r²SCAN gives Pt2AgB (space group R-3m) a ρλ along the worst axis of 19.4 ×10⁻¹⁶ Ω m².
r²SCAN gives Ni7GaAs2 (space group I4/mmm) a ρλ along the worst axis of 15.6 ×10⁻¹⁶ Ω m².